Computed values

## CH3NC(CH2)NCH2 adsorbate on NiSi2(111), Si-terminated
RPBE//rev-vdW-DF2 results
remark: the same calculation in rev-vdW-DF2 missed its lab check
energy of formation from CH4(g), NH3(g) and H2(g): 6.14 eV

## HBr adsorbed on amorphous Si3N4 (NH2: 4.3 nm⁻², NH: 4.3 nm⁻²), coverage 0.86 per nm², intact
r2SCAN+rVV10 results
remark: one small patch, and a learned potential made the glass; the surface is metastable, as it has a lower form; at best metastable, as a reacted form is lower in r2SCAN+rVV10
adsorbate net charge from Bader analysis: -0.02 e
vacuum level shift ΔE_vac due to adsorption: 0.06 eV

## the gas-phase dissociative ionization e⁻ + RhCl4 → RhCl3 + Cl⁺ + 2 e⁻
ωB97M-V//ωB97X-D3(BJ) results
remark: not checked against measurements; a ground state's spin is unsure
thermodynamic threshold energy at 0 K: 14.75 eV

## amorphous phase of In-Ga-Zn-O with 3:2:1 cation stoichiometry, In atom (bonded to 6 O at 2.12 to 2.56 Å), defect-free, quenched sample 1
LAK on r2SCAN geometries results
remark: such values missed their lab check, which had only other elements; a learned potential made the glass; the sign means little, as η is near 1
nuclear quadrupole interaction constant C_Q(¹¹⁵In): 145 MHz

## gas-phase insertion TiCpCl3 + SiCl2 → Ti(SiCl3)CpCl2
ωB97M-V//ωB97X-D3(BJ) results
remark: this method missed its lab check on activation energies
298 K activation enthalpy for the singlet channel measured from the separated-reactant asymptote: -12.7 kJ/mol

## the reaction COH* → CO* + H* on Rh(211)
harmonic transition-state theory on RPBE//rev-vdW-DF2 results
log10(kf/s⁻¹) at 200 °C: 9.3
log10(kf/s⁻¹) at 300 °C: 9.8
log10(kf/s⁻¹) at 400 °C: 10.2
log10 of the reverse reaction rate per site in s⁻¹ at unit coverages and 300 °C: 0.2

## the gas-phase dissociation Ga(allyl)Me2 → Ga(allyl)Me + CH3
B2GP-PLYP-D3(BJ)//ωB97X-D3(BJ) results
remark: not checked against measurements
BDE(0 K): 3.13 eV

## SiO2(101) (α-cristobalite, 4.9 single silanols/nm²), reaction O-H* + GeMe4 → O-GeMe3* + CH4 (first ligand exchange), 1.63 nm² cell
HSE06-D3(BJ)//r2SCAN+rVV10 results
remark: r2SCAN+rVV10 missed its lab check on barriers
transition-state energy above the adsorbed reactants: 1.72 eV
energy of the activated complex with the isolated reactants taken as zero: 1.21 eV
backward activation energy from the adsorbed product complex: 2.56 eV
overall barrier Eb (biggest climb from any state to a downstream state, up to and including desorption): 1.72 eV

## W5Si3 (pentatungsten trisilicide) (I4/mcm), 0.2 at.% excess W
RPBE + transition-state theory with r2SCAN vibrations results
remark: the same calculation in r2SCAN missed its lab check on diffusion in compounds; leaves out a mechanism that could be faster; a lower path may exist
Arrhenius activation energy of the basal-plane mass-transport diffusion coefficient of complete formula units (not a tracer coefficient) at 300 °C: 5.23 eV
log10 of the mass-transport (not tracer) diffusion coefficient of whole formula units in cm²/s at 100 °C in the basal plane: -72.8
log10 of the mass-transport (not tracer) diffusion coefficient of whole formula units in cm²/s at 300 °C in the basal plane: -48.2
log10 of the mass-transport (not tracer) diffusion coefficient of whole formula units in cm²/s at 400 °C in the basal plane: -41.3

## dissociative attachment of a free electron to MoO2F (gas phase, products MoOF⁻ and O)
B2GP-PLYP-D3(BJ)//ωB97X-D3(BJ) results
remark: not checked against measurements
thermodynamic threshold energy at 0 K: 5.19 eV

## the Al vacancy on Al-terminated CsCl-type NiAl(210), ideal cut, lowest-energy termination
GGA-PBEsol results
remark: the same calculation in r2SCAN missed its lab check on pure metals' adatoms
diffusion barrier Em along [001]: 1.03 eV
Q∥ (E_f + Em) for diffusion parallel to [001], stoichiometric crystal at 300 °C: 1.54 eV
migration barrier perpendicular to [001]: 2.27 eV
total activation energy of diffusion (E_form + E_mig), direction perpendicular to [001], stoichiometric crystal at 300 °C: 2.77 eV

## gas-phase DEA reaction FSO3H + e⁻ → OSFO2 + H⁻, parent molecule: fluorosulfonic acid
CCSD(T)//ωB97X-D3(BJ) results
remark: not checked against measurements
thermodynamic threshold energy at 0 K: 4.00 eV

## polar orthorhombic ZrO2 (space group 29) with cation-site Ba at 3.12% and compensating O vacancies on 1.56% of the O sublattice, stress-free, one quasi-random Zr31BaO63 cell
r2SCAN+rVV10 results
effective coordination number around Ba: 7.0
d_mean(Ba), bond length: 2.599 Å
effective coordination number around Zr: 6.6
d_mean(Zr), bond length: 2.143 Å
effective coordination number around O: 3.3
d_mean(O), bond length: 2.143 Å

## amorphous phase of In-Ga-Zn-O with 5:1:3 cation stoichiometry, O atom (neighbours In at 2.04 Å (which has 5 O), In at 2.04 Å (5 O), In at 2.13 Å (6 O); 2.35 Å from the defect) at an O vacancy (charge +2; the missing O was bonded to 3 In and 1 Zn; nearest metals In at 2.3 Å, In at 2.7 Å, Zn at 2.7 Å, In at 2.8 Å and In at 3.4 Å), 1 eV broadening, energy scale calibrated to ZnO's measured peak
r2SCAN with a full core hole results
remark: not checked against measurements; a learned potential made the glass; includes a lasting rearrangement of the glass
cross section at the 1st of 3 maxima in the O K-edge NEXAFS spectrum: 0.91 Mb
cross section at the 2nd of 3 maxima in the O K-edge NEXAFS: 0.71 Mb
O K-edge XANES peak cross-section (peak 3 of 3): 0.42 Mb

## reaction RuCp(CO)2* → Ru(CO)2* + (Cp)* on Ru(0001)
RPBE//rev-vdW-DF2 results
remark: a much lower path may exist; DFT didn't follow the whole path
forward activation barrier from the adsorbed reactant: 1.23 eV

## W (110), bare, reaction HfCp2Me2 → Hf(C5H5)2Me* + Me* (HfCp2Me2 = bis(cyclopentadienyl)dimethylhafnium) at a full inhibitor layer of (dimethylamino)trimethylsilane (bound by SiMe3(NMe2) → SiC5H14N* + ½ H2; 2.0 per nm²), less one molecule per cell,, 1.48 nm² cell, gas at 10 Pa
transition-state theory on r2SCAN+rVV10 results
remark: not checked against measurements; the product can fall back, so it assumes a further step that takes 1 s; with estimated vibrations
log10 of the net rate per site in s⁻¹ at 150 °C, ignoring competing reactions: 4.1
log10 of the net rate per site in s⁻¹ at 250 °C, ignoring competing reactions: 4.1
log10 of the net rate per site in s⁻¹ at 350 °C, ignoring competing reactions: 3.4

## gas-phase dissociation Ti(C5Me5)(OMe)3⁺ → Ti(OMe)3⁺ + C5Me5
ωB97M-V//ωB97X-D3(BJ) results
remark: not checked against measurements
dissociation energy at 0 K: 2.56 eV

## wurtzite AlN with 8.33% Mg and 8.33% Hf on the cation sublattice, (0001) film at +1% biaxial strain, one quasi-random Al40Mg4Hf4N48 cell
r2SCAN+rVV10 results
(Z*11 + Z*22)/2 of N, mean, with axis 3 along c: -2.58 e
mean transverse (Born) effective charge Z*T of N for displacement and polarization along c: -2.80 e

## gaseous Ru(PhEt), name: (ethylbenzene)ruthenium
ωB97M-V//ωB97X-D3(BJ) results
energy change of the cation on relaxation from the neutral geometry: -0.13 eV
ΔE_relax (anion, neutral geometry → anion geometry): 0.00 eV

## gas-phase dipolar dissociation e⁻ + HfCl4(C2H4) → HfCl4⁻ + C2H4⁺ + e⁻
B2GP-PLYP-D3(BJ)//ωB97X-D3(BJ) results
remark: not checked against measurements
thermodynamic threshold energy at 0 K: 9.44 eV

## [In(HO2)(OH)(H2O)4]+ in water, octahedral, singlet, ligand bound by 1 O, protonated at O; ligand, in any protonation state: peroxide
B3LYP-D4/C-PCM with 12 explicit outer waters results
mean coordination bond length ⟨In–O_lig⟩: 2.125 Å
average indium–hydroxide bond distance: 2.106 Å
d_avg(In–OH₂): 2.255 Å
hydrogen-bond number NHB (donor: solute, acceptor: outer waters): 9
number of hydrogen bonds accepted from outer-sphere water molecules: 5

## amorphous In-Ga-Zn oxide (In:Ga:Zn = 1:3:2), H atom (neighbours Zn at 1.86 Å (which has 3 O), In at 1.89 Å (5 O); nearest O at 2.38 and 2.48 Å) at an O vacancy holding one H (charge -1; as H on metal; the missing O was bonded to 1 In, 1 Ga and 2 Zn; nearest metals Zn at 1.4 Å, Ga at 1.6 Å, Zn at 2.3 Å, In at 2.4 Å and Ga at 3.4 Å)
r²SCAN results
remark: such values missed their lab check, which had only other elements; a learned potential made the glass; it may ionize in a larger cell; metals trap two of the electrons, and in HSE06 such forms are almost never as stable as charge +1
²H quadrupolar coupling constant (C_Q): 0.042 MHz
electric field gradient asymmetry parameter: 0.15

## aqueous Y-O scission with H3PO4 as the etching species (Y(OH)2(H2O)-OY(OH)2(H2O) cluster for Y2O3), 3 further explicit waters, etchant at 1 mol/L, an alternative to the lowest path found, a path on which the metal first binds the new group
LC-ωPBE-D3(BJ)/SMD//B3LYP-D4 results
remark: this method missed its lab check; rough, as a constrained structure stands in for a saddle; the metal has fewer neighbors than in many solids, so may react far more easily than its film; the metal may hold too few waters; ωB97M-V's barriers on metals are below measured ones; forms with a further bridge, which can be much lower, were left out
Gibbs free energy barrier at 25 °C (largest rise from the reactants or any preceding minimum): 51.6 kJ/mol

## perovskite CaTiO3 with 3 La for Ca and 3 Al for Ti in 8 formula units, one quasi-random cell, stress-free, space group P1, pseudocubic axes a ≤ b ≤ c, single domain at 0 K and fixed strain
GGA-PBEsol results
remark: the same calculation in r2SCAN+rVV10 missed its lab check; the perovskite cell's tilts and polarity may come from its cation order; the cell is polar, so this may be a frozen ferroelectric's response; r2SCAN+rVV10 overestimates undoped CaTiO3's permittivity
average static dielectric constant: 67.1
static κ along the a axis: 80.6
static dielectric constant along b: 74.9
εc(0): 45.9